compound, space group, functional, result
Ni3Fe2V(PO4)6, R3, r²SCAN+U, Ni 3d orbital occupancy per atom 8.1; EF-referenced center of mass of the occupied Ni 3d partial DOS -2.55 eV; Fe 3d orbital occupancy per atom 5.6; EF-referenced center of mass of the occupied Fe 3d partial DOS -7.05 eV; V 3d orbital occupancy per atom 2.9; EF-referenced center of mass of the occupied V 3d partial DOS -4.94 eV
CaLaZn10, Pmmm, r2SCAN, La 5d orbital occupancy per atom 3.2; EF-referenced center of mass of the occupied La 5d partial DOS -2.07 eV; La 4f orbital occupancy per atom 0.2; EF-referenced center of mass of the occupied La 4f partial DOS -1.59 eV; Zn 3d orbital occupancy per atom 10; EF-referenced center of mass of the occupied Zn 3d partial DOS -7.61 eV
Tl2ZnGeTe4, I-42m, r²SCAN+rVV10, Tl 6s orbital occupancy per atom 1.9; normalized first moment of the occupied Tl 6s projected density of states about the VBM -4.94 eV; Tl 6p orbital occupancy per atom 1.2; Zn 3d orbital occupancy per atom 10; normalized first moment of the occupied Zn 3d projected density of states about the VBM -6.93 eV; Ge 4s orbital occupancy per atom 1.4
cesium thorium molybdenum oxide (Cs2ThMo3O12), Pnnm, r2SCAN, Mo 4d orbital occupancy per atom 3.4; normalized first moment of the occupied Mo 4d projected density of states about the VBM -3.39 eV; O 2p orbital occupancy per atom 4.7; normalized first moment of the occupied O 2p projected density of states about the VBM -1.73 eV
Y5CoTe4, I4/m, r²SCAN+rVV10, Y 4d orbital occupancy per atom 2.1; normalized first moment of the occupied Y 4d projected density of states about the VBM -2.40 eV; Co 3d orbital occupancy per atom 7.8; normalized first moment of the occupied Co 3d projected density of states about the VBM -1.67 eV; Te 5s orbital occupancy per atom 1.7; normalized first moment of the occupied Te 5s projected density of states about the VBM -12.07 eV
CdV2O(PO4)2, Pnma, r²SCAN+U, Cd 4d orbital occupancy per atom 10; normalized first moment of the occupied Cd 4d projected density of states about the VBM -8.36 eV; V 3d orbital occupancy per atom 3.1; normalized first moment of the occupied V 3d projected density of states about the VBM -2.32 eV; P 3p orbital occupancy per atom 1.0; normalized first moment of the occupied P 3p projected density of states about the VBM -7.12 eV
C7H8ClN3O4, Cc, r²SCAN+rVV10, N 2p orbital occupancy per atom 3.1; normalized first moment of the occupied N 2p projected density of states about the VBM -5.59 eV; Cl 3p orbital occupancy per atom 5.1; normalized first moment of the occupied Cl 3p projected density of states about the VBM -2.79 eV
calcium nickel rhodium antimonide (Ca2Ni4RhSb3), P-4m2, r2SCAN, Ni 3d orbital occupancy per atom 9.0; EF-referenced center of mass of the occupied Ni 3d partial DOS -1.91 eV; Rh 4d orbital occupancy per atom 8.5; EF-referenced center of mass of the occupied Rh 4d partial DOS -2.29 eV; Sb 5s orbital occupancy per atom 1.7; EF-referenced center of mass of the occupied Sb 5s partial DOS -10.25 eV
barium tin germanide (BaSnGe), P63/mmc, r2SCAN, Ba 5p orbital occupancy per atom 5.9; EF-referenced center of mass of the occupied Ba 5p partial DOS -14.48 eV; Sn 5s orbital occupancy per atom 1.5; EF-referenced center of mass of the occupied Sn 5s partial DOS -7.75 eV; Sn 5p orbital occupancy per atom 3.0; EF-referenced center of mass of the occupied Sn 5p partial DOS -3.06 eV
C12H12GdNaO12, C2221, r²SCAN+rVV10, C 2p orbital occupancy per atom 2.4; normalized first moment of the occupied C 2p projected density of states about the VBM -4.93 eV; O 2p orbital occupancy per atom 4.8; normalized first moment of the occupied O 2p projected density of states about the VBM -3.42 eV
strontium palladium germanide (Sr3Pd4Ge2), C2/m, r2SCAN, Pd 4d orbital occupancy per atom 9.5; EF-referenced center of mass of the occupied Pd 4d partial DOS -3.04 eV; Ge 4s orbital occupancy per atom 1.6; EF-referenced center of mass of the occupied Ge 4s partial DOS -8.66 eV; Ge 4p orbital occupancy per atom 3.3; EF-referenced center of mass of the occupied Ge 4p partial DOS -2.75 eV
CmCrPo2O, C2/m, r2SCAN, Cm 6d PDOS per atom integrated over occupied states 1.4; Cm 6d band centre vs. EF (occupied states) -3.92 eV; Cm 5f PDOS per atom integrated over occupied states 7.2; Cm 5f band centre vs. EF (occupied states) -3.54 eV; Cr 3d orbital occupancy per atom 4.7; EF-referenced center of mass of the occupied Cr 3d partial DOS -2.11 eV